Calculated properties

FeSn₄ in I4/mmm; PET-OMat-S (machine-learned potential); elastic-constant Debye temperature TD 247.7 K
KRbS in Pnma; MACE-MPA-0 (machine-learned potential); volume per atom 33.2 Å^3/atom
Al₂In₂NP₃ in Pmm2, -1.5% [010] uniaxial strain; HISS; calculated bandgap energy 1.18 eV
ZnWN2 in P63mc; hybrid DFT (HSE06) (remark: doubtful); calculated Eg^dir 1.892 eV
MgGeO3 in C2/m; AM05; directionally averaged hole effective mass (harmonic mean) 2.872 m0
Cd₂Rb₂S₄Sr in C2/m; DFT (PBEsol); isotropic aggregate VS 1.890 km/s; elastic-constant Debye temperature TD 206.5 K
Co₃GaSc₂ in R-3m, pressurized to 10 GPa; DFT-LDA (remark: without LO-TO splitting); ω_max(Γ) 411 1/cm
CdCl₆RhTl in P312; PET-MAD-S 1.6 (machine-learned potential); volume per atom 28.8 Å^3/atom